Computed values

According to TASK, Te on Si's site near the interface of pseudomorphic Si0.75Ge0.25 on Si(001) (interface 1, 2.1 Å into Si0.75Ge0.25, 4×Si coordination) (remark: one site in one model; shallow levels aren't counted; includes a wider rearrangement of the stack) has an equilibrium charge state with EF = E_VBM of Si0.75Ge0.25 of 2 e and a stable charge state at the CBM of Si0.75Ge0.25 of 0.00 e.
According to r²SCAN, a Si vacancy near the interface of SiO2 on Si0.75Ge0.25(110) strained to Si (2.9 Å into the Si0.75Ge0.25 from interface 1) (remark: one site in one model; shallow levels aren't counted; includes a wider rearrangement of the stack; its rebonding leaves an atom further out short of a bond) has an equilibrium charge state with EF = E_VBM of Si0.75Ge0.25 of 0.00 e and a stable charge state at the CBM of Si0.75Ge0.25 of -2 e.